Q: What does r²SCAN+U give for n = 2 Ruddlesden–Popper Sr3Ti2O7?
A: The shear modulus is 93 GPa and the Young's modulus is 232 GPa.

Task: estimate the r2SCAN result for Mo3Ir (#223).
Answer: volume 15.4 Å³ per atom

Task: estimate the strained cells' stresses (r²SCAN) result for wurtzite-stannite Cu2ZnGeS4 (Pmn21) (temperature: 600, bands: hse06, carriers: holes, doping: 19).
Answer: longitudinal modulus, as AMSET was given it 132 GPa

Task: estimate the r²SCAN+rVV10 result for the (111) surface of InBi (#225).
Answer: work function 4.37 eV

Task: estimate the Boltzmann equation in r²SCAN result for Cu2SnSe2S (#9) (temperature: 300).
Answer: mean width of the phonons, as a share of their frequency, in r2SCAN at 300 K 4.0 % and share of the lattice thermal conductivity that is tunnelling between modes in r2SCAN at 300 K 4.27 %

Task: estimate the HSE06 result for Zn3Ga2O6 (#160).
Answer: calculated band gap 2.80 eV

Task: estimate the r2SCAN result for the (041) surface of CaPtZn2 (#63).
Answer: work function 3.48 eV

Q: What does r2SCAN give for the (0001) surface of La2Co2Br (#187)?
A: The surface energy is 0.39 J/m².

Q: What does r²SCAN+U give for Zn3Al4Cr2O12 (C2/m)?
A: The bulk modulus is 207 GPa.

Task: estimate the r²SCAN+U result for NdCr3(BO3)4 (R32).
Answer: density 4.49 g/cm³ and energy above competing phases 6 meV/atom

Q: What does AMSET without the carriers' screening of phonons (r²SCAN's bands fitted to HSE06's, with spin-orbit coupling) give for chalcopyrite CuGaS2?
A: The mobility of electrons at 600 K by AMSET is 155 cm²/(V s), the peak power factor with electrons at 600 K by AMSET is 6.2 μW/(cm K²), the Seebeck coefficient with 10¹⁹ electrons per cm³ at 600 K by AMSET is -192 μV/K, the peak figure of merit with electrons at 600 K for an assumed lattice is 0.30, the mobility of electrons at 600 K by AMSET along the second-best axis is 152 cm²/(V s) and the rate at which polar phonons scatter electrons in the pure crystal at 600 K is 46.2 per ps.

Q: What does r²SCAN+U give for KFeMo2O8 (P-3m1)?
A: The formation energy is -1.98 eV per atom.